DFT results

Formula	Space group	Case	Theory	Remark	Result	expt.
stishovite (SiO2)	-	(100) slab, 10.6 Å film	optB88-vdW	-	surface energy σ 1.61 J m⁻²	SiO2 (amorphous): mean surface energy 0.26 J/m² (siloxane (Si-O-Si) surface)
trigonal Fe1 Li1 S1 Se1	P3m1, #156	-	PET-OMat-S (machine-learned potential)	-	formation energy -0.48 eV per atom	-
tetragonal Bi2 O2 Se1(100) surface	I4/mmm, #139	3.9 Å film	PBE+D3(BJ)	doubtful: it includes the strain energy of another functional's geometry	surface energy σ 0.63 J m⁻²	-
Hf1 S6 Sn2	-	freestanding sheet	PBE	-	ionisation energy 6.66 eV	-
AgFeGa4Se8	P1	Bi substituting for Se (site 2 of 4), 1 in 16	PBE	-	unit-cell edge length a 5.513 Å; b 7.171 Å; cell length c 10.66 Å; average bond length at the dopant site (3 nearest neighbors) 2.793 Å; lattice volume change on a per-atom basis 2.251 %	-
Ca1 O1(001) surface	-	7.2 Å film	PBE+D3(BJ)	-	ionisation energy 3.60 eV	-
rhombohedral ordered In0.5Ga0.5S	R3m, #160	freestanding sheet, 1 layer	PBE0@PBE	doubtful	electron affinity (EA) 3.53 eV	-
orthorhombic ordered NiGe0.5Si0.5(010) surface	Pmc21, #26	11.2 Å film	PBEsol	-	surface energy σ 2.25 J m⁻²	-